How well do first-principles methods describe Ce4Sb3 (I-43d)?

Band gap: calculated: r2SCAN meta-GGA 0.00 eV; r2SCAN+rVV10 0.00 eV | lab: 0 eV (Th3P4 type, a metal, no gap)